Computed values

Compound & Symmetry & System & Theory & Remark & Result \\
\hline
orthorhombic Ni5Ge & Cmme & (110) facet, thickness t = 8.1 Å & AM05 & - & near-Fermi-level density of states (DOS, window half-width ≈ 0.2 eV) 1.560 states/eV per atom; spin polarization P close to the Fermi level -34.14 %; largest single-site spin moment (m_max) 0.294 μB \\
tetragonal Rh5NbMg4 & P4/mmm & (110) facet, thickness t = 8.8 Å & LDA & - & WF 4.3 eV \\
rhombohedral CrV4 & R-3m & - & SevenNet-0 (machine-learned potential) & without LO-TO splitting & top zone-centre optical mode 220 cm^-1 \\
cubic SnNiCoZr & F-43m & Fe replacing Co (Fe_Co), 1 in every 8 substituted & r2SCAN & doubtful: the cells may be in different spin or electronic states, so their differences needn't come from the stated change & substitution energy E_sub -1.9 eV \\
Ir2Si & Pnma & Mn substituting for Si, 1 in 8 & r2SCAN & - & near-Fermi-level density of states (DOS, window half-width ≈ 0.4 eV) 0.483 states/eV per atom; spin polarization P close to the Fermi level 11.90 %; total magnetic moment per cell 3.643 μB; largest single-site spin moment (m_max) 3.467 μB \\
Cs2ZrO3 & Cmcm & neutral O vacancy (3-fold site), 36-atom cell & HSE06 & - & computed largest Eg near the Fermi energy 3.368 eV; computed highest occupied to lowest unoccupied eigenvalue gap 1.909 eV \\
tetragonal MoTiN & P4/nmm & (100) facet, thickness t = 4.6 Å & PBEsol & - & near-Fermi-level density of states (DOS, window half-width ≈ 0.2 eV) 0.953 states/eV per atom \\
monoclinic iodine chloride & Cm & neutral Cl vacancy (V_Cl) (1-fold site), 32-atom simulation cell & HSE06+D3(BJ) & - & computed largest Eg near the Fermi energy 1.814 eV; computed highest occupied to lowest unoccupied eigenvalue gap 0.506 eV; total magnetic moment per cell 1 μB; largest single-site spin moment (m_max) 0.363 μB \\
Sc2RuPd & P4/mmm & (110) surface, 6.8 Å film & r2SCAN+SOC & - & near-Fermi-level density of states (DOS, window half-width ≈ 0.2 eV) 0.684 states/eV per atom \\
rhombohedral Al4Co3 & R3m & (11-20) facet, thickness t = 4.1 Å & PBEsol & - & avg. NN distance rNN 2.411 Å; film thickness t from the outermost nuclear positions 3.024 Å; min. internuclear distance 2.179 Å \\
Y2IrSi2 & C2/m & Ag substituting for Ir, 1 in 6 & v2-sregTM & - & near-Fermi-level density of states (DOS, window half-width ≈ 0.4 eV) 0.597 states/eV per atom \\
tetragonal PtCo & P4/nmm & (001) facet, thickness t = 7.2 Å & MS1 & - & near-Fermi-level density of states (DOS, window half-width ≈ 0.2 eV) 0.838 states/eV per atom; spin polarization P close to the Fermi level -45.82 %; largest single-site spin moment (m_max) 1.972 μB \\
tetragonal AgRb5O2Te & P4/mmm & neutral O vacancy (V_O), 36-atom simulation cell & DD-PBE0 & - & computed highest occupied to lowest unoccupied eigenvalue gap 2.093 eV \\
rock-salt scandium arsenide & - & (001) facet, thickness t = 16.2 Å & SOGGA & - & WF 4.4 eV \\
orthorhombic Ru3NbTa & Cmcm & - & LDA & doubtful: it includes the strain energy of another functional's geometry & ΔE_mix vs. I4/mmm Ta2Ru3 and I4/mmm Nb2Ru3 0.630 meV/atom \\
PtRu2NiGe4 & Pm & Au substituting for Ru (site 1 of 2), 12.5% Au & AM05 & doubtful: the moment doesn't fit the electron count, so bands are partly filled on this k-mesh & computed highest occupied to lowest unoccupied eigenvalue gap 0.000 eV \\
triclinic YPSe4 & P-1 & two-dimensional (2D) nanosheet, 2 ML & r2SCAN+D3(BJ) & - & computed band gap 1.6 eV \\
rhombohedral Ga7Te10 & R32 & Li replacing Te (Li_Te) (site 3 of 5), 1 in every 20 substituted & r2SCAN & - & substitution energy E_sub 0.3 eV \\
orthorhombic Ga2InSb3 & C2221 & (110) facet, thickness t = 12.0 Å & r2SCAN-L & doubtful: it includes the strain energy of another functional's geometry & surface energy per unit area 0.3 J m-2 \\
monoclinic MoZr2N3 & C2/m & neutral N vacancy (V_N) (site 2 of 4), 36-atom cell, μi = μi(pure element) & r2SCAN & - & formation enthalpy 2.8 eV \\
hexagonal Ni4LaCaGe2 & P-6m2 & (11-20) facet, thickness t = 4.1 Å & PBEsol & - & surface energy per unit area 1.4 J m-2 \\
tetragonal Pt2ZrSr & P4/mmm & (110) facet, thickness t = 4.8 Å & rMS-RPBEl & - & near-Fermi-level density of states (DOS, window half-width ≈ 0.2 eV) 0.679 states/eV per atom \\
orthorhombic SnTiS2Se2 & Imm2 & (110) facet, thickness t = 5.1 Å & r2SCAN & - & computed band gap 0.0 eV \\
rhombohedral SnMnTl2Cl6 & R-3 & (11-20) facet, thickness t = 14.8 Å & HSE06 & not the ground state & surface energy per unit area 0.1 J m-2 \\